We ran r2SCAN on a SnNiSc(210) slab [Pnma, No. 62] (no spin) and found that its work function φ is 3.86 eV. When AgCdAlTe3 [C2221] (face: (0 1 1)) is calculated with a search for surface states (r²SCAN+rVV10), the computed energy range of the band gap covered by surface states is 0.00 eV, the computed extent of occupied surface states into the band gap is 0.00 eV and the computed intrusion of empty surface bands into the bulk gap is 0.00 eV.